{"formula": "InN", "sg": "P-6m2", "xc": "PET-OMAD-S (machine-learned potential)", "lowest optical phonon at the zone centre (negative if imaginary) [cm⁻¹]": 208.6}
{"formula": "Pd3Cu5", "sg": "Cmmm", "case": "+2.4% uniaxial strain along [001], other dimensions held", "xc": "DFT (r2SCAN)", "lowest optical phonon at the zone centre (negative if imaginary) [cm⁻¹]": 62.70}
{"formula": "Zr3C2", "sg": "P-3m1", "xc": "hybrid DFT (HSE06)", "lowest optical phonon at the zone centre (negative if imaginary) [cm⁻¹]": 121.2}
{"formula": "La2CdCu", "sg": "P4/mmm", "case": "on the lattice of La2AgCu", "xc": "hybrid DFT (HSE06)", "lowest optical phonon at the zone centre (negative if imaginary) [cm⁻¹]": 77.23}
{"formula": "PtPbAsO6", "sg": "P312", "xc": "MACE-MPA-0 (machine-learned potential)", "lowest optical phonon at the zone centre (negative if imaginary) [cm⁻¹]": 65.65}
{"formula": "cubic Hf3N4", "sg": "I-43d", "xc": "DFT (PBEsol)", "lowest optical phonon at the zone centre (negative if imaginary) [cm⁻¹]": 102.7, "mean lattice thermal conductivity at 300 K [W/(m K)]": 10.76, "mean lattice thermal conductivity at 300 K with a single isotope of each element [W/(m K)]": 10.85}
{"formula": "Mg6LaHf", "sg": "P4/mmm", "xc": "PET-OMat-S (machine-learned potential)", "lowest optical phonon at the zone centre (negative if imaginary) [cm⁻¹]": 33.91}
{"formula": "CrB", "sg": "Cmcm", "case": "+0.75% shear strain between [001] and [010]", "xc": "hybrid DFT (HSE06)", "lowest optical phonon at the zone centre (negative if imaginary) [cm⁻¹]": 279.9}
{"formula": "LaInF6", "sg": "Fm-3m", "case": "+2% biaxial strain in the (001) plane", "xc": "DFT (r2SCAN)", "lowest optical phonon at the zone centre (negative if imaginary) [cm⁻¹]": 50.93, "mean electronic relative permittivity": 1.950, "long-wavelength refractive index (mean over directions)": 1.396, "birefringence (extraordinary less ordinary index)": -0.001}
{"formula": "TeAsCl", "sg": "P63mc", "case": "-1.2% uniaxial strain along [1-100]", "xc": "rVV10", "lowest optical phonon at the zone centre (negative if imaginary) [cm⁻¹]": 26.78}
{"formula": "ZnZrO3", "sg": "Pnma", "xc": "DFT (PBEsol)", "lowest optical phonon at the zone centre (negative if imaginary) [cm⁻¹]": -51.97, "mean electronic relative permittivity": 5.354, "long-wavelength refractive index (mean over directions)": 2.314}
{"formula": "MgBiO3", "sg": "R-3", "case": "+1% biaxial strain in the (10-10) plane", "xc": "HISS", "lowest optical phonon at the zone centre (negative if imaginary) [cm⁻¹]": 99.49}
{"formula": "wurtzite ZnS", "sg": "P6_3mc", "case": "+4.5% shear strain between [1-100] and [0001]", "xc": "Stillinger-Weber (force field)", "lowest optical phonon at the zone centre (negative if imaginary) [cm⁻¹]": 91.03}
{"formula": "TiNbRu3Ag", "sg": "Amm2", "xc": "hybrid DFT (HSE06)", "lowest optical phonon at the zone centre (negative if imaginary) [cm⁻¹]": 75.80}
{"formula": "TiGeO4", "sg": "I-4m2", "case": "-3.6% biaxial strain in the (110) plane", "xc": "rigid-ion Morse (force field)", "lowest optical phonon at the zone centre (negative if imaginary) [cm⁻¹]": 242.2}
{"formula": "MgAs2O6", "sg": "P-31m", "case": "-2.4% uniaxial strain along [11-20], other dimensions held", "xc": "hybrid DFT (HSE06)", "lowest optical phonon at the zone centre (negative if imaginary) [cm⁻¹]": 204.9}